DFT results

[r2SCAN] Ni2MnTe3 (P63/mmc): heat of formation = -0.25 eV/atom
[r²SCAN+rVV10] monoclinic silver tantalate (C2/m): heat of formation = -2.26 eV/atom
[r²SCAN+rVV10] hexagonal Mg(SH)I (P63mc): heat of formation = -0.94 eV/atom
[r2SCAN] monoclinic MgPt2Si2 (C2/m): heat of formation = -0.73 eV/atom
[r²SCAN+rVV10] rhombohedral MnAs2Se4 (R-3m): heat of formation = -0.33 eV/atom
[r2SCAN] Cu3Mo2O9 (P-1): heat of formation = -1.52 eV/atom
[r2SCAN] triclinic Hf27Zr26NbN54 (P-1): heat of formation = -1.91 eV/atom
[r2SCAN] orthorhombic LaAuAl (Pnma): heat of formation = -0.80 eV/atom
[r²SCAN+U] monoclinic Fe3CrV4O16 (P2/m): heat of formation = -2.14 eV/atom
[r²SCAN+rVV10] monoclinic YSb3S6 (P21/m): heat of formation = -0.84 eV/atom
[r2SCAN] trigonal MgNi2F6 (P-31m): heat of formation = -2.77 eV/atom
[r2SCAN] monoclinic Sc31SbO32(O2)16 (Cm): heat of formation = -3.06 eV/atom
[r²SCANh] Ca6TiO8 (Fm-3m): heat of formation = -3.29 eV/atom
[r²SCAN+rVV10] K3TaSe4 (Pnma): heat of formation = -1.32 eV/atom
[r²SCAN+rVV10] monoclinic Sc3Mg3In2 (Pm): heat of formation = -0.31 eV/atom
[HSE06] monoclinic barium thiocyanate (C2/c): heat of formation = -0.50 eV/atom